First-principles data

r2SCAN gives the (0001) surface of Ti2Be2C3 in R-3m a surface energy of 1.72 J m⁻².